When the (001) surface of Lu2Pt (Pnma) (12.7 Å film) is calculated with r²SCAN, the vacuum work function is 2.98 eV.